Calculations on Si at the (530)[001] Σ17 symmetric tilt GB in bcc Mo (one solute atom per 0.87 nm²) with GGA-PBEsol (remark: only its sign in r2SCAN was checked against measurements) yield a Rice-Wang change in the work of separation per solute atom (negative if embrittling) (solute at its most stable site on either fracture surface) of -1.06 eV.